Simulation summary

formula & case & theory & remark & initial-state Bader charge of Ru (no core hole) [e] & Bader atomic charge q(Ru) in the core-hole final state, hole charge counted [e] \\
\hline
Ru(0001), with a quarter layer of O in hcp hollows (2×2) & surface Ru atom (bonded to O and 9 Ru, and to S of the adsorbate; 1.1 Å below the adsorbate-free surface's top heavy atom) beside intact adsorbed COS, coverage 0.99 per nm² & r2SCAN on r2SCAN+rVV10 geometries & partly dissociated, with a bond stretched by over 18%; at best metastable, as a reacted form is lower & 0.29 & -0.02 \\